Sn5S3Se7 in Cm, under +1.2% shear between [010] and [100]
functional: PBE+D3(BJ)
energy relative to the unstrained structure: 0.362 meV per atom
shear stress σ_s: 0.398 GPa

GeSe (germanium selenide), two-dimensional structure, under an in-plane biaxial strain of +1.5%
functional: DFT-PBEsol
energy relative to the unstrained structure: 3.337 meV per atom
average in-plane stress (tensile positive): 0.980 N/m

HgZnSSe in R3m, (0001) biaxial strain, ε = +3%
functional: Stillinger-Weber (force field)
energy relative to the unstrained structure: 15.31 meV per atom
mean in-plane normal stress in the tension-positive convention: 3.434 GPa

GaAlSb2 in R3m, (0001) biaxial strain, ε = -1%
functional: PET-OMAD-S+D3(BJ) (machine-learned potential)
energy relative to the unstrained structure: 2.096 meV per atom
mean in-plane normal stress in the tension-positive convention: -1.205 GPa

In2GaAl3N6 in Cm, +0.8% strain applied along the [010] axis
functional: MACE-MPA-0 (machine-learned potential)
energy relative to the unstrained structure: 0.574 meV per atom
σ (uniaxial, tension positive): 1.840 GPa

ScGeBi3Se7 in P3m1, under +1.8% shear between [0001] and [11-20]
functional: DFT (LDA)
energy relative to the unstrained structure: 0.599 meV per atom
shear stress σ_s: 0.416 GPa

RbAu in Pm-3m, -1.5% biaxial strain in the (001) plane
functional: MACE-MPA-0 (machine-learned potential)
energy relative to the unstrained structure: 1.190 meV per atom
mean in-plane normal stress in the tension-positive convention: -0.355 GPa

BaSrHf2O6 in P4/mmm, -0.75% biaxial strain in the (001) plane
functional: PET-OMAD-S (machine-learned potential)
energy relative to the unstrained structure: 1.946 meV per atom
mean in-plane normal stress in the tension-positive convention: -2.996 GPa

ScInN2 in C2/m, (001) biaxial strain, ε = +1.6%
functional: PET-MAD-S 1.6 (machine-learned potential)
energy relative to the unstrained structure: 6.664 meV per atom
mean in-plane normal stress in the tension-positive convention: 5.434 GPa

α-PbO2-type titanium dioxide, (001) biaxial strain, ε = -1%
functional: Buckingham (force field)
energy relative to the unstrained structure: 2.594 meV per atom
mean in-plane normal stress in the tension-positive convention: -4.223 GPa

Hg4GeS6 in Cc, +1.5% biaxial (001) strain at constant perpendicular cell length
functional: DFT-PBE
energy relative to the unstrained structure: 2.222 meV per atom
mean in-plane normal stress in the tension-positive convention: 1.036 GPa

MnFe2Co2 in Fmmm, (001) biaxial strain, ε = -1%
functional: MEAM (force field)
energy relative to the unstrained structure: 2.567 meV per atom
mean in-plane normal stress in the tension-positive convention: -3.627 GPa